Computed values

the 180° domain wall on (010) in polar orthorhombic (Pca21) HfO2, with the tetragonal pattern reversed and the polar layers shifted by half a cell, strained across the polar axis by 0% along a and +3% along b; HSE06 on r²SCAN+rVV10 geometries (remark: not checked against measurements; the cell's two walls differ); domain wall energy: 363.4 mJ/m²; barrier for the whole wall to move one step, with oxygen staying in its cation tetrahedron: 325.3 mJ/m²
the 180° domain wall on (21-30) in wurtzite BN, an IDB* with a kink every 2½ cells, whose step moves those kinks, at +2% biaxial strain across the polar axis; PBEsol (remark: not checked against measurements); domain wall energy: 843.3 mJ/m²; E_a for one-step motion of the whole domain wall, per unit area: 594.7 mJ/m²; ΔP between the adjacent domains: 413.5 μC cm⁻²